Computed values

compound  symmetry  case  functional  result
Mg<sub>4</sub>CdS<sub>2</sub>Se<sub>3</sub>  I-4m2  -  DFT-r2SCAN  c<sub>33</sub> 65.19 GPa; c<sub>44</sub> 26.84 GPa; Hill-averaged Poisson ratio 0.349; longitudinal wave velocity of the polycrystalline aggregate 4.843 km s⁻¹; v<sub>t</sub> (polycrystal) 2.331 km s⁻¹; Debye temperature from elastic wave velocities 266.2 K
MgCaLi<sub>2</sub>I<sub>6</sub>  R3  -  DFT-PBEsol  c<sub>33</sub> 38.33 GPa; c<sub>44</sub> 12.18 GPa; Hill-averaged Poisson ratio 0.290; longitudinal wave velocity of the polycrystalline aggregate 2.899 km s⁻¹; v<sub>t</sub> (polycrystal) 1.577 km s⁻¹; Debye temperature from elastic wave velocities 164.5 K
CdBeO<sub>2</sub>  I-42d  -  DFT-PBEsol  c<sub>33</sub> 145.9 GPa; c<sub>44</sub> 88.99 GPa; Hill-averaged Poisson ratio 0.327; longitudinal wave velocity of the polycrystalline aggregate 6.095 km s⁻¹; v<sub>t</sub> (polycrystal) 3.089 km s⁻¹; Debye temperature from elastic wave velocities 472.2 K
SrScAg2Ga2  P-3m1  -  DFT-HSE06  c<sub>33</sub> 92.31 GPa; c<sub>44</sub> 22.68 GPa; Hill-averaged Poisson ratio 0.243; longitudinal wave velocity of the polycrystalline aggregate 4.221 km s⁻¹; v<sub>t</sub> (polycrystal) 2.460 km s⁻¹; Debye temperature from elastic wave velocities 287.8 K
MoHf<sub>3</sub>C<sub>4</sub>  I4/mmm  -  DFT-PBEsol  c<sub>33</sub> 590.2 GPa; c<sub>44</sub> 172.4 GPa; Hill-averaged Poisson ratio 0.205; longitudinal wave velocity of the polycrystalline aggregate 6.676 km s⁻¹; v<sub>t</sub> (polycrystal) 4.066 km s⁻¹; Debye temperature from elastic wave velocities 590.6 K
Pt<sub>2</sub>Ti<sub>5</sub>Ta  P-4m2  -  DFT-HSE06  c<sub>33</sub> 329.1 GPa; c<sub>44</sub> 70.63 GPa; Hill-averaged Poisson ratio 0.313; longitudinal wave velocity of the polycrystalline aggregate 5.291 km s⁻¹; v<sub>t</sub> (polycrystal) 2.761 km s⁻¹; Debye temperature from elastic wave velocities 365.3 K
TaSe<sub>2</sub>  R-3m  at the lattice parameters of TaS<sub>2</sub>  rVV10  c<sub>33</sub> 158.3 GPa; c<sub>44</sub> 31.47 GPa; Hill-averaged Poisson ratio 0.291
AlZnRh<sub>4</sub>Sc<sub>2</sub>  P4/mmm  -  DFT-r2SCAN  c<sub>33</sub> 281.2 GPa; c<sub>44</sub> 80.53 GPa; Hill-averaged Poisson ratio 0.299; longitudinal wave velocity of the polycrystalline aggregate 5.801 km s⁻¹; v<sub>t</sub> (polycrystal) 3.106 km s⁻¹; Debye temperature from elastic wave velocities 420.7 K
Al<sub>6</sub>MnGe<sub>2</sub>  P-62m  -  DFT-r2SCAN  c<sub>33</sub> 137.2 GPa; c<sub>44</sub> 55.34 GPa; Hill-averaged Poisson ratio 0.269; longitudinal wave velocity of the polycrystalline aggregate 6.221 km s⁻¹; v<sub>t</sub> (polycrystal) 3.496 km s⁻¹; Debye temperature from elastic wave velocities 461.9 K
InTlF<sub>6</sub>  R-3  at the lattice parameters of BiInF<sub>6</sub>  DFT (LDA)  c<sub>33</sub> 80.19 GPa; c<sub>44</sub> 31.99 GPa; Hill-averaged Poisson ratio 0.323; longitudinal wave velocity of the polycrystalline aggregate 3.385 km s⁻¹; v<sub>t</sub> (polycrystal) 1.732 km s⁻¹; Debye temperature from elastic wave velocities 238.3 K
TaCrMo<sub>2</sub>N<sub>4</sub>  P-3m1  at the lattice parameters of Mo<sub>2</sub>CrRuN<sub>4</sub>  HSE12s  c<sub>33</sub> 896.8 GPa; c<sub>44</sub> 260.2 GPa; Hill-averaged Poisson ratio 0.242; longitudinal wave velocity of the polycrystalline aggregate 8.284 km s⁻¹; v<sub>t</sub> (polycrystal) 4.833 km s⁻¹; Debye temperature from elastic wave velocities 755.9 K
SnMgCs<sub>2</sub>S<sub>4</sub>  I-42m  -  DFT-r2SCAN  c<sub>33</sub> 97.15 GPa; c<sub>44</sub> 9.78 GPa; Hill-averaged Poisson ratio 0.269; longitudinal wave velocity of the polycrystalline aggregate 3.365 km s⁻¹; v<sub>t</sub> (polycrystal) 1.891 km s⁻¹; Debye temperature from elastic wave velocities 201.0 K